{"formula": "Al₃LaC₃", "sg": "P6₃/mmc, No. 194", "xc": "DFT-r2SCAN", "E_f [eV/atom]": -0.26}
{"formula": "Mn3NiH", "sg": "P-4m2", "xc": "DFT-r2SCAN", "E_f [eV/atom]": -0.07}